Simulation summary

Within WC, tetragonal TiNiCu<sub>2</sub>Al<sub>8</sub> (P422, tetragonal) is found to have an electronic DOS in a window of about ±0.4 eV centered on the Fermi energy of 0.442 states/eV per atom. hexagonal TaP (tantalum phosphide) (P-6m2, hexagonal) ((0001) in-plane biaxial strain of +2.4%) was studied in PET-OMat-S (machine-learned potential), where its strain energy per atom equals 17.85 meV per atom and its average in-plane stress (σ<sub>xx</sub> + σ<sub>yy</sub>)/2 (tensile > 0) equals 7.239 GPa. tetragonal GeBiSbSe<sub>4</sub> (I-4m2, tetragonal) was studied in SevenNet-0 (machine-learned potential), where its E<sub>form</sub> equals -0.21 eV atom⁻¹. monoclinic TiZr<sub>3</sub>S<sub>2</sub>Se<sub>6</sub> (Pm, monoclinic) was studied in PBE+D3(BJ), where its E<sub>form</sub> equals -1.35 eV atom⁻¹.